CdS, sheet
functional: DFT (PBE)
VBM depth below vacuum: 5.3 eV

Tl2WCl6 in Fm-3m, No. 225
functional: PET-OMAD-S (machine-learned potential)
cell volume per atom: 25 Å3/atom